First-principles data

We ran PBEsol on Ba2NiMoS6 in Fm-3m and found that its electronic density of states near the Fermi level (within about 0.2 eV) is 0.642 states/eV per atom.
When Hf2TiNbO8 in P1 is calculated with PBEsol, the ΔEf is -3.27 eV atom⁻¹.
When ordered Sn0.25Si0.75O2 in Cmmm (+2% biaxial strain in the (001) plane, other dimensions held) is calculated with PET-OMat-S (machine-learned potential), the strain-induced change in total energy is 10.03 meV/atom and the mean in-plane normal stress in the tension-positive convention is 8.195 GPa.
We ran PBE on Nb4AsP3 in C2 (remark: doubtful) and found that its electronic density of states near the Fermi level (within about 0.2 eV) is 0.133 states/eV per atom.